Computed values

According to PBEsol, the band of the symmetric Si-H stretch of SiH2 bonded to two Ge (one mode per cell) at the reacting site after the step SiH2(g) → SiH2* (at neighbouring atoms of two dimers in one row (bare Ge and bare Ge)) on clean 2×1-reconstructed Si(001) surface (2.4 nm² per periodic cell) (remark: the product may have lower forms) has an ω_harm of 2077 1/cm.